Simulation summary

formula	system	theory	length of the new P-In bond in the product [Å]	length of the new H-P bond in the product [Å]
mixed-dimer (2×4) reconstruction of clean InP(001)	reaction PH2C(CH3)3(g) → PHC(CH3)3* + H* (dissociative adsorption; PHC(CH3)3 goes to the In atom and H to the P atom) at the two atoms of one dimer (bare In and bare P), 2.77 nm² supercell	r2SCAN+rVV10	2.53	1.42